Calculations on the reaction Ge2H6(g) + Cl* → GeH3* + GeH3Cl(g) (exchange with a surface group; the two bonds swap partners) at a surface Si atom that is rebonded to a step on Cl-passivated Si(001)-(2×1) with rebonded SB step edges (surface supercell of 4.73 nm²) with HSE06-D3(BJ)//r2SCAN+rVV10 (remark: not checked against measurements) yield an adsorption energy before reaction (negative if bound) of -0.42 eV and a reaction energy (from the separated reactants to the separated products, at the best site found) of 0.01 eV. With r2SCAN+rVV10, we obtain for the reaction O-H* + Hf(OMe)4 → O-Hf(OMe)3* + MeOH (first ligand exchange) on α-cristobalite SiO2(101) with 4.9 single Si-OH groups per nm² (surface supercell of 1.63 nm²) (remark: not checked against measurements) an adsorption energy before reaction (negative if bound) of -1.50 eV, a reaction energy (from the separated reactants to the separated products) of -1.20 eV, a reaction energy (from the separated reactants to the adsorbed products, before desorption) of -2.08 eV and a desorption energy of the gaseous product of 0.88 eV. With rev-vdW-DF2//r2SCAN+rVV10, we obtain for the reaction Si2H6(g) → SiH3* + SiH3* (dissociative adsorption; the two halves go to the two atoms of one dimer) at whichever two nearby dimer atoms give the lowest path (bare Ge and bare Ge) on clean Si(001)-(2×1) with the top three layers replaced by Ge (surface supercell of 2.36 nm²) (remark: not checked against measurements) an adsorption energy before reaction (negative if bound) of -0.46 eV and a reaction energy (from the separated reactants to the product) of -1.57 eV.